Q: What does r²SCAN+D3(BJ) give for a Se dopant on a B site in Sc$_3$TlB in R$\bar{3}$m, #166 (1 of 7 replaced)?
A: The ΔE$_{sub}$ is -2.72 eV.

Q: What does r2SCAN meta-GGA give for a C dopant on a N site (site 2 of 2) in ScTi$_5$N$_6$ in C2/m, #12 (1 of 24 replaced)?
A: The ΔE$_{sub}$ is 1.73 eV.

Q: What does HSE06 hybrid DFT give for an Al dopant on a Pd site in L12 Pd$_3$Sn (1 of 24 replaced) (remark: doubtful: it includes the strain energy of another functional's geometry)?
A: The ΔE$_{sub}$ is -0.46 eV.

Task: estimate the DFT (PBEsol) result for a Cr dopant on a Fe site in CaMnFeSi$_2$ in I$\bar{4}$m2, #119 (1 of 5 replaced).
Answer: ΔE$_{sub}$ 0.84 eV

Task: estimate the r²SCAN+rVV10 result for a Sb dopant on a Bi site in Sr$_4$PBiO in I4mm, #107 (1 of 5 replaced) (remark: doubtful: it includes the strain energy of another functional's geometry).
Answer: ΔE$_{sub}$ -0.40 eV

Task: estimate the revTPSS result for I substituting for Te in KYTe2 in R-3m (1 in 14) (remark: doubtful: it includes the strain energy of another functional's geometry).
Answer: ΔE$_{sub}$ 0.51 eV

Task: estimate the TM result for a Pb dopant on an Al site (14-fold site) in Fe$_4$Al$_3$Si in P4/mmm, #123 (1 of 12 replaced) (remark: doubtful: it includes the strain energy of another functional's geometry).
Answer: ΔE$_{sub}$ 3.28 eV

Task: estimate the optB86b-vdW result for As substituting for S (site 2 of 4) in Cd8S4SeTe3 in Pm (1 in 8) (remark: doubtful: it includes the strain energy of another functional's geometry).
Answer: ΔE$_{sub}$ 1.88 eV